{"formula": "monoclinic HfO2", "sg": "P21/c", "case": "S on O's site next to Y on Hf's site, in its lowest form at each charge", "xc": "r2SCAN", "remark": "not checked against measurements", "relaxation volume ΔV_rel of the +3 charge state, Fermi energy at the valence band edge [Å3]": 18.3, "trace of the relaxation volume tensor for q = +3, EF at the CBM [Å3]": 20.9, "linear strain dependence of the formation energy under in-plane biaxial tension on (001), defect charge +3, Fermi level pinned at the valence band edge [meV/%]": -313, "strain derivative of the defect formation energy under uniaxial tension along [100], charge state +3, Fermi level at the VBM [meV/%]": -154}
{"formula": "α-germanium", "case": "Ag_Ge, lowest formation energy configuration for each q", "xc": "HSE06", "remark": "the spin is unsure", "relaxation volume ΔV_rel of the -1 charge state, Fermi energy at the valence band edge [Å3]": 5.6, "trace of the relaxation volume tensor for q = -1, EF at the CBM [Å3]": -2.5, "min. slope of formation energy vs. (001) biaxial tensile strain across orientational variants of the defect, q = -1, EF = VBM [meV/%]": -163, "maximum dE_f/dε over defect orientations for biaxial tensile strain in the (001) plane, q = -1, EF at the VBM [meV/%]": 32, "dE_f/dε for uniaxial stress ∥ [110] (ε > 0 in tension, q = -1, EF = E_VBM, min. over orientations) [meV/%]": -80, "formation energy change per unit tensile strain under [110] uniaxial stress, highest value over orientations, q = -1, EF at the valence band maximum [meV/%]": 16}
{"formula": "4H-carborundum", "case": "C_Si-V_Si complex, lowest formation energy configuration for each q", "xc": "DD-r2SCAN", "remark": "the spin is unsure; not checked against measurements", "relaxation volume ΔV_rel of the -2 charge state, Fermi energy at the valence band edge [Å3]": -5.8, "trace of the relaxation volume tensor for q = -2, EF at the CBM [Å3]": -6.8, "linear strain dependence of the formation energy under in-plane biaxial tension on (001), defect charge -2, Fermi level pinned at the valence band edge [meV/%]": 261, "dE_f/dε for uniaxial stress ∥ [100] (ε > 0 in tension, q = -2, EF = E_VBM, min. over orientations) [meV/%]": 102, "formation energy change per unit tensile strain under [100] uniaxial stress, highest value over orientations, q = -2, EF at the valence band maximum [meV/%]": 109}
{"formula": "rutile germanium(IV) oxide", "case": "vanadium interstitial, at the global minimum of its migration energy profile", "xc": "HSE06", "remark": "not checked against measurements", "relaxation volume ΔV_rel of the +3 charge state, Fermi energy at the valence band edge [Å3]": 20.7, "trace of the relaxation volume tensor for q = +3, EF at the CBM [Å3]": 46.0}
{"formula": "wurtzite aluminium nitride", "sg": "P6_3mc, no. 186", "case": "Be_Al-Mg_Al complex, lowest formation energy configuration for each q", "xc": "r2SCAN", "remark": "not checked against measurements", "relaxation volume in charge state 0 [Å3]": 3.4, "biaxial strain coefficient of the formation energy, (001) plane, tensile strain positive, charge state q = 0 [meV/%]": -38, "lowest slope of formation energy vs. tensile strain among defect orientations, uniaxial stress along [100], charge 0 [meV/%]": -34, "highest slope of formation energy vs. tensile strain among defect orientations, uniaxial stress along [100], charge 0 [meV/%]": 6}
{"formula": "cubic diamond (carbon)", "case": "S_C-H_i complex, lowest formation energy configuration for each q", "xc": "HSE06", "relaxation volume ΔV_rel of the -1 charge state, Fermi energy at the valence band edge [Å3]": 11.2, "trace of the relaxation volume tensor for q = -1, EF at the CBM [Å3]": 10.4, "min. slope of formation energy vs. (001) biaxial tensile strain across orientational variants of the defect, q = -1, EF = VBM [meV/%]": -715, "maximum dE_f/dε over defect orientations for biaxial tensile strain in the (001) plane, q = -1, EF at the VBM [meV/%]": -514, "dE_f/dε for uniaxial stress ∥ [110] (ε > 0 in tension, q = -1, EF = E_VBM, min. over orientations) [meV/%]": -604, "formation energy change per unit tensile strain under [110] uniaxial stress, highest value over orientations, q = -1, EF at the valence band maximum [meV/%]": -104}
{"formula": "Ti2AlC", "sg": "P6_3/mmc, no. 194", "case": "P hopping between interstitial positions, 3D migration, highest saddle point, P with 3 Ti + 3 Al neighbours, host C atoms relaxed off-site", "xc": "r2SCAN", "remark": "rough, from a coarse k-mesh", "relaxation volume [Å3]": 14.1}
{"formula": "periclase (magnesium monoxide)", "case": "Ti_Mg-V_O complex, lowest formation energy configuration for each q", "xc": "r2SCAN", "remark": "not checked against measurements", "relaxation volume ΔV_rel of the +1 charge state, Fermi energy at the valence band edge [Å3]": 3.5, "trace of the relaxation volume tensor for q = +1, EF at the CBM [Å3]": 13.3}
{"formula": "bixbyite diindium trioxide", "sg": "Ia-3, no. 206", "case": "N_O-Zn_In complex, lowest formation energy configuration for each q", "xc": "HSE06", "remark": "not checked against measurements", "relaxation volume ΔV_rel of the +2 charge state, Fermi energy at the valence band edge [Å3]": 5.3, "trace of the relaxation volume tensor for q = +2, EF at the CBM [Å3]": 17.2}
{"formula": "elemental silicon-I", "case": "Pt_Si-Na_i complex, lowest formation energy configuration for each q", "xc": "HSE06", "remark": "the spin is unsure", "relaxation volume ΔV_rel of the -1 charge state, Fermi energy at the valence band edge [Å3]": 12.2, "trace of the relaxation volume tensor for q = -1, EF at the CBM [Å3]": 15.0, "min. slope of formation energy vs. (001) biaxial tensile strain across orientational variants of the defect, q = -1, EF = VBM [meV/%]": -259, "maximum dE_f/dε over defect orientations for biaxial tensile strain in the (001) plane, q = -1, EF at the VBM [meV/%]": -11, "dE_f/dε for uniaxial stress ∥ [110] (ε > 0 in tension, q = -1, EF = E_VBM, min. over orientations) [meV/%]": -127, "formation energy change per unit tensile strain under [110] uniaxial stress, highest value over orientations, q = -1, EF at the valence band maximum [meV/%]": -5}
{"formula": "B1 tantalum(IV) carbide", "case": "Zn_Ta", "xc": "PBEsol", "remark": "not checked against measurements", "relaxation volume [Å3]": -0.5, "biaxial strain coefficient of the formation energy, (001) plane, tensile strain positive [meV/%]": 16, "strain derivative of the defect formation energy under uniaxial tension along [100] [meV/%]": 7}
{"formula": "CaF2", "sg": "Fm-3m", "case": "interstitial K, in the lowest form on its migration path", "xc": "PBEsol", "remark": "not checked against measurements", "relaxation volume ΔV_rel of the +1 charge state, Fermi energy at the valence band edge [Å3]": 20.7, "trace of the relaxation volume tensor for q = +1, EF at the CBM [Å3]": 31.5}
{"formula": "quartz (silicon(IV) oxide)", "sg": "P3_221, no. 154", "case": "C_Si-Sn_Si complex, lowest formation energy configuration for each q", "xc": "HSE06", "remark": "not checked against measurements", "relaxation volume ΔV_rel of the +1 charge state, Fermi energy at the valence band edge [Å3]": -2.5, "trace of the relaxation volume tensor for q = +1, EF at the CBM [Å3]": 14.3}